{"formula": "gas-phase reaction PdCp(allyl) → Pd(allyl) + Cp", "xc": "a collision-limit estimate on r2SCAN-D4//PBE0-D3(BJ)", "remark": "not checked against measurements", "log10 of an upper bound on the high-pressure rate constant in s⁻¹ (200 °C)": -14.6, "log10 of an upper bound on the high-pressure rate constant in s⁻¹ (300 °C)": -8.4, "log10 of an upper bound on the high-pressure rate constant in s⁻¹ (400 °C)": -4.1}
{"formula": "gas-phase reaction AlI3 → AlI2 + I", "xc": "a collision-limit estimate on ωB97M-V//PBE0-D3(BJ)", "remark": "not checked against measurements", "log10 of an upper bound on the high-pressure rate constant in s⁻¹ (200 °C)": -17.6, "log10 of an upper bound on the high-pressure rate constant in s⁻¹ (300 °C)": -11.6, "log10 of an upper bound on the high-pressure rate constant in s⁻¹ (400 °C)": -7.3}
{"formula": "the gas-phase reaction AlEt3(py) → AlEt3 + pyridine", "case": "py: pyridine", "xc": "a collision-limit estimate on r2SCAN-D4//PBE0-D3(BJ)", "remark": "not checked against measurements", "log10 of an upper bound on the high-pressure rate constant in s⁻¹ (200 °C)": 5.7, "log10 of an upper bound on the high-pressure rate constant in s⁻¹ (300 °C)": 7.9, "log10 of an upper bound on the high-pressure rate constant in s⁻¹ (400 °C)": 9.5}
{"formula": "gas-phase reaction GeF4(OMe2) → GeF4 + Me2O", "xc": "a collision-limit estimate on r2SCAN-D4//PBE0-D3(BJ)", "remark": "not checked against measurements", "log10 of an upper bound on the high-pressure rate constant in s⁻¹ (200 °C)": 12.4}
{"formula": "gas-phase reaction CH2I2 → CH2I + I", "xc": "a collision-limit estimate on r2SCAN-D4//PBE0-D3(BJ)", "remark": "not checked against measurements", "log10 of an upper bound on the high-pressure rate constant in s⁻¹ (200 °C)": -4.2, "log10 of an upper bound on the high-pressure rate constant in s⁻¹ (300 °C)": -0.5, "log10 of an upper bound on the high-pressure rate constant in s⁻¹ (400 °C)": 2.1}
{"formula": "gas-phase reaction GeH3Br → GeH2Br + H", "xc": "a collision-limit estimate on ωB97M(2)//PBE0-D3(BJ)", "remark": "not checked against measurements", "log10 of an upper bound on the high-pressure rate constant in s⁻¹ (200 °C)": -21.1, "log10 of an upper bound on the high-pressure rate constant in s⁻¹ (300 °C)": -14.4, "log10 of an upper bound on the high-pressure rate constant in s⁻¹ (400 °C)": -9.7}
{"formula": "gas-phase reaction B(NHtBu)3 → B(NHtBu)2 + NHtBu", "xc": "a collision-limit estimate on ωB97M(2)//PBE0-D3(BJ)", "remark": "not checked against measurements", "log10 of an upper bound on the high-pressure rate constant in s⁻¹ (200 °C)": -31.3, "log10 of an upper bound on the high-pressure rate constant in s⁻¹ (300 °C)": -22.1, "log10 of an upper bound on the high-pressure rate constant in s⁻¹ (400 °C)": -15.6}
{"formula": "the gas-phase reaction RhCp(CO)2 → Rh(CO)2 + Cp", "xc": "a collision-limit estimate on PBE0-D3(BJ)", "remark": "not checked against measurements", "log10 of an upper bound on the high-pressure rate constant in s⁻¹ (200 °C)": -19.6, "log10 of an upper bound on the high-pressure rate constant in s⁻¹ (300 °C)": -12.6, "log10 of an upper bound on the high-pressure rate constant in s⁻¹ (400 °C)": -7.7}
{"formula": "the gas-phase reaction Ge(NMe2)3 → Ge(NMe2)2 + NMe2", "xc": "a collision-limit estimate on r2SCAN-D4//PBE0-D3(BJ)", "remark": "not checked against measurements", "log10 of an upper bound on the high-pressure rate constant in s⁻¹ (200 °C)": 8.0, "log10 of an upper bound on the high-pressure rate constant in s⁻¹ (300 °C)": 9.9, "log10 of an upper bound on the high-pressure rate constant in s⁻¹ (400 °C)": 11.3}
{"formula": "the gas-phase reaction [AlMe2(vinyl)]2 → 2 AlMe2(vinyl)", "xc": "a collision-limit estimate on PBE0-D3(BJ)", "remark": "not checked against measurements", "log10 of an upper bound on the high-pressure rate constant in s⁻¹ (200 °C)": 7.0, "log10 of an upper bound on the high-pressure rate constant in s⁻¹ (300 °C)": 9.3, "log10 of an upper bound on the high-pressure rate constant in s⁻¹ (400 °C)": 10.9}
{"formula": "the gas-phase reaction HfCp2(OMe)2 → HfCp2(OMe) + OMe", "xc": "a collision-limit estimate on PBE0-D3(BJ)", "remark": "not checked against measurements", "log10 of an upper bound on the high-pressure rate constant in s⁻¹ (200 °C)": -24.3, "log10 of an upper bound on the high-pressure rate constant in s⁻¹ (300 °C)": -16.7, "log10 of an upper bound on the high-pressure rate constant in s⁻¹ (400 °C)": -11.4}
{"formula": "gas-phase reaction SeH(OEt) → SeH + OEt", "xc": "a collision-limit estimate on ωB97M-V//PBE0-D3(BJ)", "remark": "not checked against measurements", "log10 of an upper bound on the high-pressure rate constant in s⁻¹ (200 °C)": -4.8, "log10 of an upper bound on the high-pressure rate constant in s⁻¹ (300 °C)": -0.8, "log10 of an upper bound on the high-pressure rate constant in s⁻¹ (400 °C)": 2.0}
{"formula": "gas-phase reaction In(dmap)3 → In(dmap)2 + dmap", "case": "dmap: 1-dimethylamino-2-propoxo", "xc": "a collision-limit estimate on PBE0-D3(BJ)", "remark": "not checked against measurements", "log10 of an upper bound on the high-pressure rate constant in s⁻¹ (200 °C)": -13.4, "log10 of an upper bound on the high-pressure rate constant in s⁻¹ (300 °C)": -7.3, "log10 of an upper bound on the high-pressure rate constant in s⁻¹ (400 °C)": -2.9}
{"formula": "the gas-phase reaction SeEt2 → SeEt + Et", "xc": "a collision-limit estimate on PBE0-D3(BJ)", "remark": "not checked against measurements", "log10 of an upper bound on the high-pressure rate constant in s⁻¹ (200 °C)": -8.6, "log10 of an upper bound on the high-pressure rate constant in s⁻¹ (300 °C)": -3.6, "log10 of an upper bound on the high-pressure rate constant in s⁻¹ (400 °C)": -0.1}
{"formula": "gas-phase reaction SeCl → Se + Cl", "xc": "a collision-limit estimate on r2SCAN-D4//PBE0-D3(BJ)", "remark": "not checked against measurements", "log10 of an upper bound on the high-pressure rate constant in s⁻¹ (200 °C)": -15.5, "log10 of an upper bound on the high-pressure rate constant in s⁻¹ (300 °C)": -10.2, "log10 of an upper bound on the high-pressure rate constant in s⁻¹ (400 °C)": -6.5}
{"formula": "the gas-phase reaction V(OMe)4 → V(OMe)3 + OMe", "xc": "a collision-limit estimate on r2SCAN-D4//PBE0-D3(BJ)", "remark": "not checked against measurements", "log10 of an upper bound on the high-pressure rate constant in s⁻¹ (200 °C)": -20.0, "log10 of an upper bound on the high-pressure rate constant in s⁻¹ (300 °C)": -13.1, "log10 of an upper bound on the high-pressure rate constant in s⁻¹ (400 °C)": -8.3}